PET-MAD-S 1.6 (machine-learned potential) gives K$_4$BiSb$_3$S$_4$Se$_4$ (Cm, No. 8) a maximum phonon frequency at Γ (simulation cell) of 286.6 cm-1.